DFT results

- CuAl [C2/m, no. 12], randomly placed Al vacancies, concentration 24% on the aluminum sublattice, 12.0 per 100 sites overall: r2SCAN on PBEsol geometries (remark: the lattice partly rebuilt itself on relaxing; a cell changed shape, which a film might not allow; not fully relaxed) N(EF) 0.25 states/(eV atom)
- Ni2Al3 [P-3m1, no. 164], randomly placed Al vacancies, concentration 10% on the aluminum sublattice, 6.0 per 100 sites overall: r2SCAN on PBEsol geometries N(EF) 0.35 states/(eV atom)
- LiAl [Fd-3m, no. 227], randomly placed Al vacancies, concentration 12% on the aluminum sublattice, 6.2 per 100 sites overall: LDA on PBEsol geometries (remark: many defects may have changed form on relaxing) N(EF) 0.21 states/(eV atom)
- WSi2 [I4/mmm, no. 139], free-standing 1.36 nm thick (110) film, 6-layer slab: RPBE on rescaled r2SCAN geometries N(EF) 0.552 states/(eV atom)
- Cu [Fm-3m, no. 225], free-standing 1.24 nm thick (111) film, slab of 6 atomic layers, ordered H adlayer (9 atoms/nm²) on the top surface: PBEsol on rescaled r2SCAN geometries N(EF) per atom of the conductor 0.327 states/(eV atom)
- HfAl [Cmcm, no. 63], randomly placed Hf atoms on Al sites, concentration 12% on the aluminum sublattice, 6.2 per 100 sites overall: r2SCAN on PBEsol geometries N(EF) 0.58 states/(eV atom)
- Al3Li [Pm-3m], randomly placed Li atoms on Al sites, 5.8 per 100 lattice sites, or 8% of the Al sites: LDA on PBEsol geometries N(EF) 0.34 states/(eV atom)
- Al [Fm-3m, no. 225], free-standing 0.69 nm thick (111) film, slab of 3 atomic layers, ordered H adlayer (7.3 atoms/nm²) on the top surface: r2SCAN (remark: the adsorbed layer is unstable against desorbing as molecules) N(EF) per atom of the conductor 0.428 states/(eV atom)
- WC [P-6m2, no. 187], free-standing 0.6 nm diameter [2-1-10] nanowire, 8 atoms per unit cell, composition W4C4: PBEsol on rescaled r2SCAN geometries N(EF) 0.681 states/(eV atom)
- TaN [P-6m2, no. 187], free-standing 0.51 nm thick (10-10) film, 4-atomic-layer slab, asymmetrically terminated, topmost layer Ta: r2SCAN (remark: a lower magnetic state may have been missed) N(EF) 0.393 states/(eV atom)
- Ta2Si [I4/mcm, no. 140], randomly placed Ta vacancies, concentration 9% on the tantalum sublattice, 6.2 per 100 sites overall: LDA on PBEsol geometries N(EF) 0.59 states/(eV atom)
- NiSi [Pnma, no. 62], antisite disorder, long-range atomic order 0.90, ordered limit 1, random limit 0: PBEsol N(EF) 0.31 states/(eV atom), energy per atom relative to the perfect crystal 0.091 eV/atom
- RuAl [Pm-3m, no. 221], free-standing 1.9 nm thick (110) film, slab of 9 atomic layers, ordered H adlayer (7.9 atoms/nm²) on the top surface: r2SCAN (remark: a slightly lower magnetic state may exist) N(EF) per atom of the conductor 0.824 states/(eV atom)
- TiSi2 [Fddd, no. 70], free-standing 0.85 nm thick (001) film, a < b < c, 4 atomic layers thick: r2SCAN N(EF) 0.599 states/(eV atom)
- CoAl [Pm-3m], randomly placed Co vacancies, 11.8 per 100 lattice sites, or 24% of the Co sites: LDA on PBEsol geometries N(EF) 0.42 states/(eV atom)
- W [Im-3m, no. 229], randomly placed interstitial N atoms, c = 3.0/100 per lattice site: PBEsol N(EF) 0.50 states/(eV atom)
- Pt [Fm-3m, no. 225], free-standing 1.36 nm thick (111) film, 6-layer slab: PBEsol + non-self-consistent spin-orbit coupling N(EF) 1.75 states/(eV atom)
- MoP [P-6m2, no. 187], free-standing 1.11 nm thick (0001) film, 7 atomic planes, top and bottom surfaces terminated by molybdenum: r2SCAN N(EF) 0.805 states/(eV atom)
- Os [P63/mmc], free-standing 0.96 nm diameter [2-1-10] nanowire, 14 atoms per repeat: r2SCAN (remark: magnetic here, unlike the bulk, perhaps spuriously; functionals differ widely on its moments; another spin state competes) N(EF) 1.05 states/(eV atom)
- amorphous phase of TiN, melt-and-quench method: LDA on PBEsol geometries (remark: one sample is partly crystalline; a learned potential made the glass) DOS at the Fermi level 0.45 states/(eV atom), energy above the Fm-3m crystal 0.466 eV/atom
- CoSi2 [Fm-3m, no. 225], free-standing 2.97 nm thick (111) film, 29 atomic planes thick, silicon outermost on each side, initially 1.53 Å from the silicon plane beneath: RPBE on rescaled r2SCAN geometries N(EF) 0.391 states/(eV atom)
- Ru [P63/mmc], free-standing 0.64 nm thick (0001) film, 3 atomic layers, with 7.9 H atoms/nm² adsorbed in an ordered layer on the top face: PBEsol on rescaled r2SCAN geometries N(EF) per atom of the conductor 0.935 states/(eV atom)
- RhAl [Pm-3m], randomly placed interstitial H atoms, 6.1 per 100 lattice sites: PBEsol N(EF) 0.37 states/(eV atom)
- TiC [Fm-3m], randomly placed Ti vacancies, 2.9 per 100 lattice sites, or 6% of the Ti sites: LDA on PBEsol geometries N(EF) 0.27 states/(eV atom)
- Rh [Fm-3m, no. 225], randomly placed interstitial H atoms, c = 12.0/100 per lattice site: LDA on PBEsol geometries N(EF) 1.2 states/(eV atom)
- Al3Ta [I4/mmm, no. 139], randomly placed Al atoms on Ta sites, 6.2 point defects per 100 sites of the D0₂₂ lattice, corresponding to 25% of the tantalum sites: PBEsol N(EF) 0.30 states/(eV atom)
- MoSi2 [I4/mmm, no. 139], free-standing 1.81 nm thick (110) film, 8-layer slab: RPBE on rescaled r2SCAN geometries N(EF) 0.361 states/(eV atom)
- NiSi2 [Fm-3m], randomly placed P atoms on Si sites, 5.8 per 100 lattice sites, or 9% of the Si sites: PBEsol N(EF) 0.32 states/(eV atom)
- Ag [Fm-3m, no. 225], free-standing 0.73 nm thick (110) film, 5-layer slab: RPBE on rescaled r2SCAN geometries N(EF) 0.287 states/(eV atom)
- CoSi [P213, no. 198], free-standing 0.66 nm thick (100) film, 12 atomic layers thick, both Co/Si surface layers 1.32 Å above the subsurface Co/Si layer as cut: PBEsol on rescaled r2SCAN geometries (remark: functionals differ widely on its moments) N(EF) 0.809 states/(eV atom)
- amorphous phase of Pt2Si, melt-and-quench method: PBEsol (remark: even the perfect host changes shape in PBEsol, so it may not keep this structure; a learned potential made the glass) DOS at the Fermi level 0.34 states/(eV atom), energy above the I4/mmm crystal 0.191 eV/atom
- Al3Ti [I4/mmm, no. 139], free-standing 0.23 nm thick (112) film, D022 structure, 1 atomic layer: r2SCAN (remark: magnetic here, unlike the bulk, perhaps spuriously) N(EF) 0.690 states/(eV atom)